Simulation summary

At the harmonic transition-state theory on optB88-vdW//rev-vdW-DF2 level, the reaction Rh(cod)(Cp)* + O* → Rh(cod)* + cyclo[CH(O)CHCHCHCH]* on Rh(211) precovered with 7.9 O per nm² (1.78 nm² cell, cod: 1,5-cyclooctadiene) (remark: the same calculation in rev-vdW-DF2 missed its lab check on clean surfaces' barriers; the surface itself rearranges; the layer rearranges into a higher form than its reference, and a lower one may exist; an adsorbate's ring lies on the surface, and has nearly left its metal; the barrier may be too high, as the path starts above the reactants' lowest state; the barrier may be too low, as DFT didn't follow the whole path; DFT didn't follow the whole path; may be too fast, as any rise to the separated fragments isn't counted) shows a lg(k$_{f}$/s⁻¹) at 200 °C, site-normalised, unit coverages of -2.5, a lg(k$_{f}$/s⁻¹) at 300 °C, site-normalised, unit coverages of 0.4 and a lg(k$_{f}$/s⁻¹) at 400 °C, site-normalised, unit coverages of 2.5. At the harmonic transition-state theory on r2SCAN+rVV10//rev-vdW-DF2 level, the reaction CH3OH* → CH3* + OH* on Ru(10-15) precovered with 2.2 tmm per nm² (1.35 nm² cell, tmm: trimethylenemethane) (remark: the same calculation in rev-vdW-DF2 missed its lab check on clean surfaces' barriers; the layer rearranges into a lower form than its reference; the layer has a lower arrangement that the search missed; counts from the reactant's rearranged layer; the search may have missed a lower arrangement of the layer) shows a log₁₀ of the forward rate constant k$_{f}$ (s⁻¹) at 200 °C of -2.8, a log₁₀ of the forward rate constant k$_{f}$ (s⁻¹) at 300 °C of -0.2 and a log₁₀ of the forward rate constant k$_{f}$ (s⁻¹) at 400 °C of 1.7. At the harmonic transition-state theory on rev-vdW-DF2 level, CH$_{2}$C(O)CC(CH)O* → CH$_{2}$C(O)CCO* + CH* on Ir(211) precovered with 3.7 O atoms/nm² (1.09 nm² cell) (remark: this method missed its lab check on clean surfaces' barriers) shows a log₁₀ of the forward rate constant k$_{f}$ (s⁻¹) at 200 °C of -0.3, a log₁₀ of the forward rate constant k$_{f}$ (s⁻¹) at 300 °C of 2.3, a log₁₀ of the forward rate constant k$_{f}$ (s⁻¹) at 400 °C of 4.2 and a log10 of the site-normalized backward rate constant in s⁻¹ at unit coverages, 300 °C of 0.8. At the harmonic transition-state theory on RPBE//rev-vdW-DF2 level, Mo(acac)3* ⟶ Mo(CH$_{3}$C(O)CC(CH$_{3}$)O)(acac)2* + H* over Mo(110) at a precoverage of 11.4 Si nm⁻² (1.75 nm² cell, acac: acetylacetonate) (remark: may be too fast, as any rise to the separated fragments isn't counted; the reactant is unbound in this method, so this means little) shows a log₁₀ of the forward rate constant k$_{f}$ (s⁻¹) at 200 °C of 6.8, a log₁₀ of the forward rate constant k$_{f}$ (s⁻¹) at 300 °C of 7.9 and a log₁₀ of the forward rate constant k$_{f}$ (s⁻¹) at 400 °C of 8.7.